DFT results

Calculations on the second transition state in the aqueous cleavage of the Si-C bond of Si(OH)3-CH2NH2 (a cluster model of a low-k film, as made or after a plasma) by water (3 further explicit waters, in pure water, associative path; at this point: Si-C breaks and H transfer) with ωB97M-V/SMD//B3LYP-D4 yield a Si-C Wiberg bond order (bond to the leaving group) of 0.19, an intrinsic atomic orbital charge on the central Si of 1.88 e and an intrinsic atomic orbital charge on the leaving C of -0.70 e.

Calculations on the second transition state in the aqueous oxidation of the Si-C bond of SiF3-CH3 (a cluster model of a low-k organosilicate) by H2SO5 (3 further explicit waters, etchant at 1 mol/L, its parts already together, multistep oxidation; at this point: C-O forms, Si-C breaks, O-O breaks and H transfer) with ωB97M-V/SMD//B3LYP-D4 (remark: probably too high, as this functional overestimates saddles with a long O-O bond) yield a Si-C Wiberg bond order (bond to the leaving group) of 0.51, an intrinsic atomic orbital charge on the central Si of 1.97 e and an intrinsic atomic orbital charge on the leaving C of -0.79 e.

Calculations on the second transition state in the aqueous cleavage of the Si-C bond of Si(OH)3-CH3 (a cluster model of a low-k organosilicate) by HF2⁻ (3 further explicit waters, etchant at 1 mol/L, associative path; at this point: Si-C breaks and H transfer) with ωB97M-V/SMD//B3LYP-D4 yield a Si-C Wiberg bond order (bond to the leaving group) of 0.40, an intrinsic atomic orbital charge on the central Si of 1.88 e and an intrinsic atomic orbital charge on the leaving C of -0.93 e.

Calculations on the first intermediate in the aqueous cleavage of the Si-C bond of Si(OSiH3)3-CH3 (a cluster model of a low-k organosilicate) by NH2O⁻ (3 further explicit waters, etchant at 1 mol/L, associative path; at this point: adduct) with ωB97M-V/SMD//B3LYP-D4 yield a Si-C Wiberg bond order (bond to the leaving group) of 0.77, an intrinsic atomic orbital charge on the central Si of 1.75 e and an intrinsic atomic orbital charge on the leaving C of -0.90 e.

Calculations on the first transition state in the aqueous cleavage of the Si-C bond of Si(OH)3-CH2OH (a cluster model of a low-k film, as made or after a plasma) by F⁻ (3 further explicit waters, etchant at 1 mol/L, associative path; at this point: Si-F forms) with ωB97M-V/SMD//B3LYP-D4 yield a Si-C Wiberg bond order (bond to the leaving group) of 0.74, an intrinsic atomic orbital charge on the central Si of 1.79 e, an intrinsic atomic orbital charge on the leaving C of -0.48 e and a Si-F Wiberg bond order (forming bond) of 0.23.

Calculations on the second transition state in the aqueous cleavage of the Si-C bond of SiF3-CH3 (a cluster model of a low-k organosilicate) by water (helped by ethylenediamine) (3 further explicit waters, etchant at 1 mol/L, associative path; at this point: Si-O forms and H transfer) with ωB97M-V/SMD//B3LYP-D4 yield a Si-C Wiberg bond order (bond to the leaving group) of 0.71, an intrinsic atomic orbital charge on the central Si of 1.84 e, an intrinsic atomic orbital charge on the leaving C of -0.92 e and a Si-O Wiberg bond order (forming bond) of 0.38.

Calculations on the first intermediate in the aqueous cleavage of the Si-C bond of Si(OH)F2-CH2SiH3 (a cluster model of SiC or SiCO) by HF2⁻ (3 further explicit waters, etchant at 1 mol/L, associative path; at this point: adduct) with ωB97M-V/SMD//B3LYP-D4 yield a Si-C Wiberg bond order (bond to the leaving group) of 0.70, an intrinsic atomic orbital charge on the central Si of 1.86 e and an intrinsic atomic orbital charge on the leaving C of -1.11 e.

With ωB97M-V/SMD//B3LYP-D4, we obtain for the transition state in the aqueous cleavage of the Si-C bond of Si(CH3)2(OH)-CH3 (a cluster model of a low-k organosilicate) by OH⁻ (3 further explicit waters, etchant at 1 mol/L, direct path with no adduct; at this point: Si-O forms, Si-C breaks and H transfer) a Si-C Wiberg bond order (bond to the leaving group) of 0.26, an intrinsic atomic orbital charge on the central Si of 1.63 e, an intrinsic atomic orbital charge on the leaving C of -1.04 e and a Si-O Wiberg bond order (forming bond) of 0.64.